* BaSrZrTiO6 (I-4): SevenNet-0 (machine-learned potential) (remark: doubtful: the cell and its end members may not have kept one structure) energy of mixing ΔE_mix (reference states: BaSrZr2O6 and BaSrTi2O6, both in space group I-42m) 5.023 meV atom⁻¹